DFT results

[r2SCAN] Hf5N2 (space group C2/c, no. 15), neutral nitrogen vacancy, μ_N at the N-rich limit: defect formation energy = 3.93 eV
[r2SCAN] Ti3Ge2N2 (space group P-3m1, no. 164): energy of formation = -1.21 eV/atom
[r2SCAN] NaZn6TlGe8As16 (space group P1, no. 1): shear modulus = 34 GPa, Young's modulus = 87 GPa
[r2SCAN] Ba2BiO2(AsO4) (space group Cmc21): net moment = 0.00 μB/atom
[r2SCAN] CrHf2N4 (space group P63/mmc, no. 194) (remark: the magnetic order is undecided): largest atomic moment = 1.80 μB, magnetisation = 0.27 T, size of the spin polarisation at Fermi level = 63 %, lead of parallel spins over the best other order = 0.0 meV per magnetic atom
[r2SCAN+U] AlVO4 (space group Cmcm): calculated least direct gap = 3.57 eV
[r2SCAN] CsC9 (space group P63/mmc, no. 194): energy of formation = -0.06 eV/atom
[r2SCAN] Ba6Lu2Al4O15 (space group P2/c, no. 13): density = 6.05 g/cm³, energy above competing phases = -11 meV/atom, cohesive energy = 6.21 eV/atom